First-principles data

Cl on O's site in amorphous InGaZnO4 (cooled at 3 K/ps), at an O site originally bonded to Ga at 1.88 Å, Zn at 2.02 Å, Zn at 2.10 Å, In at 2.29 Å by DD-PBE0 (remark: a learned potential made the glass; not checked against measurements; one site in one model; includes a lasting rearrangement of the glass) => charge-state transition level (+/−) under the CBM -0.58 eV
a free-standing (0001) film of 5 cation layers cut from α (corundum, R-3c) Al2O3, indexed on a 4.8 × 4.8 × 13.0 Å cell, bare by HSE06 on r2SCAN+rVV10 geometries (remark: this method missed its lab check; the k-mesh can miss a band edge) => IP (bulk VBM, average of both sides) 7.50 eV
beta-silicon nitride, hydrogen-oxygen pair (H_i–O_i), charge state +1 by DFT-r2SCAN => Bader charge of one N atom 2.8 Å from the defect center -2.30 e, Bader charge of one Si atom 2.8 Å from the defect center 3.09 e, Bader charge of one N atom 2.9 Å from the defect center -2.30 e, Bader charge of one Si atom 2.9 Å from the defect center 3.08 e, Bader charge of one Si atom 3.0 Å from the defect center 3.06 e, Bader charge of one N atom 3.0 Å from the defect center -2.29 e
the (201) twin boundary in C54 TiSi2, with a the shortest axis and c the longest by RPBE (remark: not checked against measurements) => specific grain boundary energy 1.252 J/m²
a free-standing (111) film of 5 cation layers cut from polar orthorhombic (Pca21) Hf0.5Zr0.5O2, polar axis c, Hf and Zr in alternate planes, 1×2 cell, with 1 × (OH⁻ added on the positive face and H⁺ added on the negative face) per 91 Å² cell by r2SCAN on r2SCAN+rVV10 geometries (remark: not checked against measurements; sensitive to the arrangement of H) => electron potential energy in vacuum outside the positive polar surface minus that outside the negative one -0.71 eV
clean Cu(111), reaction C6H9* + H2O → hexyne + OH* at a full inhibitor layer of 3-hexyne (bound by hexyne → C6H9* + ½ H2; 2.7 per nm²), surface cell area 1.48 nm² by r2SCAN+rVV10 => H–C separation at the saddle point for the bond that forms 1.45 angstrom, dTS(O–H) of the bond cleaved in the reaction 1.18 angstrom, smallest of the 7 scissile carbon–copper bond distances at the transition state 2.03 angstrom, longest of the 7 scissile C–Cu bond lengths in the TS geometry 2.68 angstrom, lower limit on the imaginary-mode wavenumber at the TS 1241 cm-1, zero-point vibrational energy (ZPVE) correction to the transition-state energy vs separated reactants -0.04 eV
polar orthorhombic ZrO2 (space group 29) with cation-site Gd at 6.25% and compensating O vacancies on 1.56% of the O sublattice, +1% biaxial strain relative to the polar phase's (111) plane, lowest-energy orientation for this phase, one Zr30Gd2O63 SQS cell by r2SCAN+rVV10 => mean Bader charge on Gd atoms 2.22 e, mean Bader charge on Zr atoms 2.69 e, mean Bader charge on O atoms -1.35 e
wurtzite aluminum nitride, oxygen-vacancy pair (O_N–V_Al), charge 0, spin 1, about Cs symmetry, nucleus: Al with 4 N at 1.83 to 1.92 Å, 4.54 Å from the atom with the most spin by DD-PBE0 on HSE06 geometries => e²qQ/h of ²⁷Al -6.09 MHz, Voronoi spin population of the atom 0.002 electrons